[DFT (r2SCAN)] Zn0.67Mg0.33O, layered hexagonal, buckling suppressed by constraint, Be dopant on 16.7% of cation sites, stress-free, one quasi-random Zn24Mg16Be8O48 cell (remark: not checked against measurements): energy difference from the wurtzite phase, E − E_wurtzite = 104.7 meV per formula unit
[DFT-PBEsol] GaN, layered hexagonal, buckling suppressed by constraint, B dopant on 16.7% of cation sites, stress-free, one quasi-random Ga40B8N48 cell (remark: not checked against measurements): energy difference from the wurtzite phase, E − E_wurtzite = 391.3 meV per formula unit
[HSE06 on r2SCAN+rVV10 geometries] Ga0.75Sc0.25N, layered hexagonal, buckling suppressed by constraint, In dopant on 8.33% of cation sites, stress-free, one quasi-random Ga32Sc12In4N48 cell (remark: not checked against measurements): energy difference from the wurtzite phase, E − E_wurtzite = 269.4 meV per formula unit
[DFT (r2SCAN)] layered hexagonal (held flat) GaN with Ca on 8.33% of the cation sites and Hf on 8.33% of the cation sites, stress-free, one quasi-random Ga40Ca4Hf4N48 cell (remark: not checked against measurements): energy difference from the wurtzite phase, E − E_wurtzite = 349.7 meV per formula unit
[DFT-PBEsol] rocksalt Al0.67Sc0.33N co-doped with 8.33% Be on the cation sublattice and 8.33% O on the anion sublattice, stress-free, one quasi-random Al28Sc16Be4N44O4 cell (remark: the same calculation in r2SCAN+rVV10 missed its lab check): energy difference from the wurtzite phase, E − E_wurtzite = 42.4 meV per formula unit
[HSE06 on r2SCAN+rVV10 geometries] AlN, layered hexagonal, buckling suppressed by constraint, Sc dopant on 27.1% of cation sites, stress-free, one quasi-random Al35Sc13N48 cell (remark: not checked against measurements): energy difference from the wurtzite phase, E − E_wurtzite = 98.8 meV per formula unit
[r2SCAN+rVV10] zinc blende Al0.75Sc0.25N with Zn on 8.33% of the cation sites and O on 8.33% of the anion sites, stress-free, one quasi-random Al32Sc12Zn4N44O4 cell (remark: not checked against measurements): energy difference from the wurtzite phase, E − E_wurtzite = 98.0 meV per formula unit
[DFT-PBEsol] rock salt Al0.75Sc0.25N with Ca on 4.17% of the cation sites and Zr on 4.17% of the cation sites, stress-free, one quasi-random Al32Sc12Zr2Ca2N48 cell (remark: the same calculation in r2SCAN+rVV10 missed its lab check): energy difference from the wurtzite phase, E − E_wurtzite = 68.9 meV per formula unit